DFT results

Within GGA-PBEsol, Mg impurity at the Σ5 (310)[001] symmetric tilt grain boundary in face-centered cubic Cu (areal solute density 1/0.81 nm⁻²) (remark: the same calculation in r2SCAN missed its lab check) is found to have an E_seg at the most favorable segregation site, relative to a substitutional site in bulk Cu (negative if bound) of -0.96 eV. Zr at the coincidence interface of Cu(111) with O-terminated α-quartz SiO2(0001) (substituting for Cu 0.6 Å from the interface plane, towards the SiO2, one solute atom per 0.66 nm², matched at 4:1 surface cells, rotated by 0°, SiO2 strained by 2.8% and 2.8%) was studied in r²SCAN (remark: not checked against measurements; an idealized interface, with no sites tried inside the SiO2; the solute relaxes over 1 Å off that site), where its energy of the segregated solute minus that of the solute on a substitutional site in bulk Cu equals -3.23 eV. interfacial Ag in the Cu(111)/N-TiN(111) coincidence interface (N-terminated TiN) (solute at the most compressed of the Cu sites, 0.66 nm² of interface per solute, matching 4:3 surface unit cells, rotated 30°, TiN at -2.4% and -2.4% strain) was studied in r²SCAN (remark: not checked against measurements; an idealized interface, with no sites tried inside the TiN), where its energy of the segregated solute minus that of the solute on a substitutional site in bulk Cu equals 0.41 eV. Within r²SCAN, Cr at the coincidence interface of Cu(111) with O-terminated α-Al2O3(0001) (substituting on the most compressed Cu site, one solute atom per 0.72 nm², matched at 13:4 surface cells, rotated by 13.9°, Al2O3 strained by -4.2% and -4.2%) (remark: not checked against measurements; an idealized interface, with no sites tried inside the Al2O3; a lower, rearranged form isn't counted; the host has moments that may be an artifact) is found to have an energy of the segregated solute minus that of the solute on a substitutional site in bulk Cu of -3.49 eV. In at the Cu(111)‖3C-SiC(111) coincidence interface, SiC being Si-terminated (solute at an Cu site, 1.2 Å from the interface plane, 0.72 nm² of interface per solute atom, matching 13:9 surface unit cells, rotated 13.9°, SiC at -1.4% and -1.4% strain) was studied in r²SCAN (remark: not checked against measurements; an idealized interface, with no sites tried inside the SiC), where its energy of the segregated solute minus that of the solute on a substitutional site in bulk Cu equals 0.00 eV. Within GGA-PBEsol, Pd impurity at the coincidence-matched Cu(111)/Ta(110) (bcc) heterointerface (one solute atom per 0.78 nm², with Ta strained 3.1% and -2.7% to fit a 14:10 surface-cell match at 10.2° rotation) (remark: not checked against measurements; an idealized interface, with no sites tried inside the Ta) is found to have an E_seg at the most favorable segregation site, relative to a substitutional site in bulk Cu (negative if bound) of -0.45 eV. Sn at the coincidence-site interface formed by Cu(111) and wurtzite-type AlN(0001) with Al termination (1 solute per 0.72 nm², 13:9 surface unit cell match, twist angle 13.9°, AlN strain -2.2% and -2.2%) was studied in GGA-PBEsol (remark: not checked against measurements; an idealized interface, with no sites tried inside the AlN), where its E_seg at the most favorable segregation site, relative to a substitutional site in bulk Cu (negative if bound) equals -0.28 eV. Within r²SCAN, interfacial Ru in the Cu(111)/Si3N4(0001) coincidence interface (beta polymorph of Si3N4) (most stable interstitial site, one solute atom per 0.50 nm², matched at 9:1 surface cells, rotated by 0°, Si3N4 strained by -0.3% and -0.3%) (remark: not checked against measurements; an idealized interface, with no sites tried inside the Si3N4) is found to have an energy of the segregated solute minus that of the solute on a substitutional site in bulk Cu of 0.56 eV. Within r²SCAN, Cl at the Cu/TaN coincidence phase boundary, (111) plane of Cu against the Ta-terminated (0001) plane of WC-type TaN (solute at the most compressed of the Cu sites, 0.66 nm² of interface per solute, matching 4:3 surface unit cells, rotated 30°, TaN at -0.6% and -0.6% strain) (remark: not checked against measurements; an idealized interface, with no sites tried inside the TaN) is found to have an energy of the segregated solute minus that of the solute on a substitutional site in bulk Cu of 0.13 eV. the Ru atom at the Cu/Ta2N coincidence interface with Cu(111) parallel to Ta-terminated trigonal Ta2N(0001) (1 solute per 0.72 nm², 13:9 surface unit cell match, twist angle 13.9°, Ta2N strain -1.2% and -1.2%) was studied in r²SCAN (remark: not checked against measurements; an idealized interface, with no sites tried inside the Ta2N), where its E_seg at the most favorable segregation site, relative to a substitutional site in bulk Cu (negative if bound) equals -0.78 eV.